Computed values

MgCd2ZnTe4 (Cm); MACE-MPA-0 (machine-learned potential); bulk modulus: 36 GPa
Sc$_2$S$_2$BrI (Pmm2, orthorhombic); rVV10; bulk modulus: 28 GPa
CoPdPt$_7$ (Fmm2, orthorhombic); EAM (force field); bulk modulus: 287 GPa
Ag$_6$Au$_2$Al (Immm, orthorhombic); GGA-PBEsol; bulk modulus: 131 GPa